Computed values

formula & symmetry & theory & result \\
\hline
monoclinic Ru2O5 & C2/c & HSE06 & smallest principal electron effective mass 0.37 mₑ; maximum electron effective mass m*e,max over all directions 1.5 mₑ; electron DOS effective mass 1.4 mₑ; conduction band effective density of states Nc at 300 K 4.4e+19 cm^-3; hole eff. mass 2.5 mₑ; mh* in the lightest direction 1.7 mₑ \\
NiSc2B4O10 & P21/c & r2SCAN+U & elastic constant C44 147 GPa; elastic constant C55 134 GPa; elastic constant C66 106 GPa; elastic constant C15 0.0 GPa; elastic constant C25 -5.0 GPa; elastic constant C35 -10.6 GPa \\
orthorhombic NbTi2MnO8 & Cmmm & r2SCAN+U & electron DOS effective mass 11 mₑ; conduction band effective density of states Nc at 300 K 9.5e+20 cm^-3; energy difference from the first conduction band to the next with the same spin 0.52 eV; hole eff. mass 3.9 mₑ; m*_DOS,h 10 mₑ; effective density of states for holes at T = 300 K 7.9e+20 cm^-3 \\
triclinic FeS2O8 & P1 & r2SCAN+U & formation energy from the elements -1.36 eV atom⁻¹ \\